Calculated properties

- bare (101) surface of anatase TiO2, surface Ti atom (bonded to 5 O, and to O of the adsorbate; 0.9 Å below the adsorbate-free surface's top heavy atom; one of 2 alike) beside intact adsorbed W(CO)6, adsorbed at a surface density of 0.86 × 10¹⁴ per cm²: PBEsol ΔSCF on r2SCAN+rVV10 geometries (remark: its lab check passed, but had no case like this; its calibration, in a metal, may not carry over; less sure, as electrons probably drifted into a level that the hole pulls down; less sure for a transition metal in a compound) Ti 2p3/2 core-level binding energy (CLBE, from the surface's pre-adsorption vacuum level, aligned to one measured peak) 462.88 eV